Within PBEsol, ordered OsSi0.75Ge0.25 in R3, #146 is found to have an E_f of -0.28 eV atom⁻¹. Within LAK, dialuminum trisulfide (Al2S3) in C2/m, #12 (remark: doubtful: it includes the strain energy of another functional's geometry) is found to have an E_f of -1.23 eV atom⁻¹. In the lab, Al2S3 (P61) shows a formation enthalpy of -172.9 kcal/mol (298 K, combustion microbomb calorimetry). Within r2SCAN, SnCu4Ni2Sb7 in Pm, #6 (remark: doubtful: it includes the strain energy of another functional's geometry) is found to have an E_f of 0.04 eV atom⁻¹. Rh2FeTi3 in P4/mmm, #123 was studied in r2SCAN, where its E_f equals -0.61 eV atom⁻¹. Within LDA, Ga2CaAs2O7 in R32, #155 (remark: doubtful: it includes the strain energy of another functional's geometry) is found to have an E_f of -2.11 eV atom⁻¹. Within HSE06, Ca3SiO4Br2 in P-1, #2 (remark: doubtful: it includes the strain energy of another functional's geometry) is found to have an E_f of -2.91 eV atom⁻¹. AlIrNbLi in F-43m, #216 was studied in MACE-MPA-0+D3(BJ) (machine-learned potential), where its E_f equals -0.63 eV atom⁻¹. K2NiO2 in I4/mmm was studied in PBEsol, where its E_f equals -1.15 eV atom⁻¹. Within LAK, a freestanding sheet of hafnium molybdate (HfMo2O8) in P-3m1, #164 (1-layer-thick film) (remark: doubtful: it includes the strain energy of another functional's geometry) is found to have an E_f of -2.65 eV atom⁻¹. Ti2Pt6Cu3Ag in Cm was studied in rVV10 (remark: doubtful: it includes the strain energy of another functional's geometry), where its E_f equals -0.46 eV atom⁻¹. Within revTPSS, Ir3Ni3GeSi5 in Pmm2 (remark: doubtful: it includes the strain energy of another functional's geometry) is found to have an E_f of -0.51 eV atom⁻¹. Within mBEEF, CdAlSbSe in R3m (remark: doubtful: it includes the strain energy of another functional's geometry) is found to have an E_f of -0.52 eV atom⁻¹. MnCr2Ta3 in Cmmm, #65 was studied in revTPSS (remark: doubtful: it includes the strain energy of another functional's geometry), where its E_f equals -0.11 eV atom⁻¹. barium indium oxide (Ba2In2O5) in C2/m, #12 was studied in HSE06, where its E_f equals -2.05 eV atom⁻¹. ordered HfSi0.5Ge0.5O4 in I-4m2, #119 was studied in MS2, where its E_f equals -3.07 eV atom⁻¹. Zn3Cu2Au3 in P-62m, #189 was studied in LDA (remark: doubtful: it includes the strain energy of another functional's geometry), where its E_f equals -0.08 eV atom⁻¹. Sn2YLaSb2O12 in P31m, #157 was studied in WC (remark: doubtful: it includes the strain energy of another functional's geometry), where its E_f equals -2.08 eV atom⁻¹. Within SevenNet-l3i5 (machine-learned potential), PtIr2Ti3 in P4/mmm, #123 is found to have an E_f of -0.90 eV atom⁻¹. HgInPSe in R3m was studied in BEEF-vdW (remark: doubtful: it includes the strain energy of another functional's geometry), where its E_f equals -0.14 eV atom⁻¹. A freestanding sheet of Re2Mo3S10 in Cm, #8 (1-layer-thick film) was studied in BEEF-vdW (remark: doubtful: it includes the strain energy of another functional's geometry), where its E_f equals -0.61 eV atom⁻¹. WPtSrO6 in P312, #149 was studied in SCAN+rVV10 (remark: doubtful: it includes the strain energy of another functional's geometry), where its E_f equals -2.09 eV atom⁻¹. Within LAK, Ni6InGaN in F-43m (remark: doubtful: it includes the strain energy of another functional's geometry) is found to have an E_f of -0.06 eV atom⁻¹. Cd2CaCs2S4 in C2/m, #12 was studied in PBEsol, where its E_f equals -1.22 eV atom⁻¹. Within PET-OMAD-S (machine-learned potential), In2Pd4Ca in P4_2/mnm, #136 is found to have an E_f of -0.52 eV atom⁻¹.